## silanol-terminated SiO2 (α-cristobalite, (101) face) with 4.9 single ≡Si–OH sites per nm², C atom (in C2H5F4W; bonded to 2 H, C and W) of the adsorbed product of the step O-WF5* + BEt3 → O-WEtF4* + BEt2F (earlier: WF6 binds at O-H and loses F as HF), coverage 0.61 per nm²
PBEsol ΔSCF on r2SCAN+rVV10 geometries results
remark: its lab check passed, but had no case like this; the product may have lower forms
core-level C 1s binding energy (from the vacuum level of the adsorbate-free surface, calibrated to one measured line): 289.99 eV

## amorphous In-Zn oxide (In:Zn = 1:3), Zn atom (with a share of the trapped electrons; neighbours O at 2.01, 2.01 and 2.12 Å; nearest metal Zn at 2.44 Å; 4.29 Å from the defect) at interstitial H (charge -1; as a hydroxyl; nearest metals Zn at 2.2 Å, Zn at 2.4 Å, Zn at 2.4 Å, In at 2.6 Å and Zn at 2.7 Å)
DFT (r2SCAN) results
remark: such values missed their lab check; a learned potential made the glass; it may ionize in a larger cell; metals trap two of the electrons, and in HSE06 such forms are almost never as stable as charge +1; includes a lasting rearrangement of the glass
quadrupole coupling C_Q of ⁶⁷Zn: -18.5 MHz
field-gradient asymmetry η: 0.23

## monoclinic HfO2, phosphorus dopant on an oxygen site (P_O), on the O site with 3 Hf neighbours at a mean 2.08 Å, net spin 0 μB at charge +1 and 1 μB at charge 0
DD-r2SCAN results
remark: it has rearranged away from the named sites; a lower electronic state was found; one charge is never the lowest (negative U); such values missed their lab check
vertical emission energy if radiative (electron capture at charge +1): 0.59 eV
vertical photoionization energy (electron release from charge 0): 4.78 eV

## a Si dangling bond (backed by three O) near the interface of SiO2 on Si(001) (model 3), 3.6 Å into the amorphous SiO2 from interface 2
DFT (r2SCAN) results
remark: one site in one model; a lower electronic state wasn't relaxed; the same calculation in HSE06 missed its lab check
effective correlation energy U (charge 0): 1.73 eV

## Co in Fm-3m, free-standing 0.49 nm thick (110) film, 4 atomic layers
RPBE on rescaled PBEsol geometries results
remark: not checked against measurements
excess energy over the bulk crystal (0 K): 0.600 eV/atom
excess energy per nominal surface area (0 K): 2.16 J/m²

## asymmetric 61° (1 -1 0 1)/(8 -3 -5 -7) grain boundary in hcp Ru
RPBE results
remark: not checked against measurements
grain boundary energy: 1.95 J/m²

## gaseous [Ca(OtBu)2]2
PBE0-D3(BJ) results
shortest Ca-O distance (centre to ligand): 2.040 Å
longest Ca-O distance (centre to ligand): 2.341 Å
intrinsic atomic orbital charge on the central Ca: 1.80 e
Bader charge on the central Ca: 1.61 e
distance between the two central atoms: 2.986 Å

## am-Al2O3 with a surface OH concentration of 7.2 per nm², Nb atom (bonded to 5 Cl, and to O of the surface) of intact adsorbed NbCl5, coverage 0.90 per nm²
HSE06 ΔSCF on r2SCAN+rVV10 geometries results
remark: its lab check passed, but had no case like this; one small patch, and a learned potential made the glass; the surface is metastable, as it has a lower form; its calibration, in a metal, may not carry over; less sure, as electrons probably drifted into a level that the hole pulls down; less sure for a transition metal in a compound
core-level Nb 3d5/2 binding energy (from the vacuum level of the adsorbate-free surface, calibrated to one measured line): 213.19 eV

## Si(110) with H termination away from the reaction site, reaction AsH3(g) → AsH2* + H* (dissociative adsorption) at two bonded surface atoms (bare Si and bare Si), 1.25 nm² cell
transition-state theory on RPBE//r2SCAN+rVV10 results
remark: r2SCAN+rVV10 missed its lab check on barriers
log10 of the rate of crossing the barrier in s⁻¹ (from the gas at 1 Torr, per free site, 400 °C): 0.3
log10 of the rate of crossing the barrier in s⁻¹ (from the gas at 1 Torr, per free site, 600 °C): 0.9
log10 of the rate of crossing the barrier in s⁻¹ (from the gas at 1 Torr, per free site, 800 °C): 1.3
log10 of the rate of crossing the barrier in s⁻¹ (from the gas at 1 Torr, per free site, 1000 °C): 1.6

## gas-phase dissociation Ru(C2Me2)(CO)4 → Ru(C2Me2)(CO)3 + CO, C2Me2: 2-butyne
PBE0-D3(BJ)//ωB97X-D3(BJ) results
remark: not checked against measurements
bond dissociation energy at 0 K: 0.93 eV

## hydroxylated (010) surface of β-Ga2O3 with terminal and bridging OH densities of 5.8 and 5.8 nm⁻², respectively, reaction O-H* + ZnMe2 → O-ZnMe* + CH4 (first ligand exchange), 1.37 nm² cell
r2SCAN+rVV10 results
remark: this method missed its lab check on barriers
activation barrier (from the adsorbed state): 0.33 eV
transition-state energy (relative to the separated reactants): -0.47 eV
reverse barrier (from the adsorbed products): 1.69 eV
overall barrier (largest rise from any state to a later one, desorption included): 0.33 eV

## Si3H8(ads) → SiH3SiH2(ads) + SiH3(ads) on CoSi2(111) with Si termination
RPBE//rev-vdW-DF2 results
remark: not checked against measurements; an adsorbed state has a lower form, perhaps behind a barrier; a bond is so stretched that an adsorbate may be little more than its pieces
reaction energy (each species adsorbed separately): -1.48 eV